Calculated properties

| Formula | Case | Method | Remark | Result |
|---|---|---|---|---|
| non-crystalline In–Ga–Zn oxide with [In]:[Ga]:[Zn] = 5:1:3 | pristine | LAK ΔSCF on r2SCAN geometries | such values missed their lab check; a learned potential made the glass | sample-averaged shift in mean BE(O 1s) − BE(Ga 2p) from crystalline β-Ga2O3, 6 quenched samples -0.38 eV; minimum over 6 quenched samples of the shift in mean BE(O 1s) − BE(Ga 2p) from crystalline β-Ga2O3 -0.57 eV; highest value over 6 quenched samples of the change in the mean O 1s less Ga 2p binding-energy difference relative to crystalline β-Ga2O3 -0.25 eV; 1σ scatter of the shift in mean BE(O 1s) − mean BE(Ga 2p) over 6 quenched structures 0.11 eV; shift in mean E_B(O 1s) − E_B(In 3d) with respect to crystalline In2O3, mean over 6 quenched samples 0.00 eV; minimum over 6 quenched samples of the change in the average O 1s minus In 3d binding-energy separation relative to crystalline In2O3 -0.05 eV |
| amorphous GaZnO_x (Ga/Zn = 5/1) | quenched structure 5, no defects | HSE06 ΔSCF on r2SCAN geometries | such values missed their lab check; a learned potential made the glass | Δ[E_B(O 1s) − E_B(Ga 2p)] (mean binding energies, relative to crystalline β-Ga2O3) -0.09 eV; change in mean BE(O 1s) − mean BE(Zn 2p) vs. crystalline ZnO 0.06 eV |